formula & space group & functional & remark & excess enthalpy over a mechanical mixture of I41/amd YPO$_4$ and I41/amd YVO$_4$ [meV per atom] \\
\hline
Y$_2$VPO$_8$ & I-4m2 & TPSSh & doubtful: it includes the strain energy of another functional's geometry & 6.966 \\